Calculated properties

## pristine Al-terminated (210) surface of CsCl-type NiAl, primitive in-plane cell
LAK + Boltzmann transport results
remark: the same calculation in r2SCAN missed its lab check on pure metals
diffuseness 1 - p of electron scattering (share of drift momentum lost, 0 if specular): 0.825
added resistivity times thickness per surface of a thick film (averaged over current directions): 10.78 μΩ cm nm
added resistivity times thickness per surface of a thick film (current along [001]): 7.76 μΩ cm nm
added resistivity times thickness per surface of a thick film (current along [1-20]): 13.82 μΩ cm nm
diffuseness 1 - p of electron scattering (share of drift momentum lost, 0 if specular) (before relaxation): 0.824
added resistivity times thickness per surface of a thick film (if it were fully diffuse): 13.07 μΩ cm nm

## PtAl₂(110) (CaF2 structure) with 1 N_ads per cell, lateral cell area of 148 Å²
PBEsol with spin–orbit coupling + Boltzmann transport results
remark: the same calculation in r2SCAN missed its lab check on pure metals
diffuseness 1 - p of electron scattering (share of drift momentum lost, 0 if specular): 0.647
added resistivity times thickness per surface of a thick film (averaged over current directions): 9.99 μΩ cm nm
added resistivity times thickness per surface of a thick film (current along [1-10]): 9.84 μΩ cm nm
added resistivity times thickness per surface of a thick film (current along [001]): 10.14 μΩ cm nm
diffuse-scattering cross-section per defect: 45.0 Å²
rise in resistivity times thickness over the clean surface's, scaled to one defect per nm²: 6.95 μΩ cm nm

## F/Cu(111) (fcc Cu) at 7.9 F atoms/nm² after random deposition and annealing, ensemble average over 2 supercells, each 89 Å² in surface area
LAK + Boltzmann transport results
remark: the same calculation in r2SCAN missed its lab check
diffuseness 1 - p of electron scattering (share of drift momentum lost, 0 if specular): 0.575
added resistivity times thickness per surface of a thick film: 6.75 μΩ cm nm

## body-centred cubic molybdenum (110) substrate with a thin melt-quenched SiO₂ coating, layer with 40 atoms nm⁻², mean of 2 structures, cell cross-section 112 Å²
LAK + Boltzmann transport results
remark: the same calculation in r2SCAN missed its lab check; a learned potential made the layer
diffuseness 1 - p of electron scattering (share of drift momentum lost, 0 if specular): 0.716
added resistivity times thickness per surface of a thick film (averaged over current directions): 7.80 μΩ cm nm
added resistivity times thickness per surface of a thick film (current along [001]): 9.36 μΩ cm nm
added resistivity times thickness per surface of a thick film (current along [1-10]): 6.24 μΩ cm nm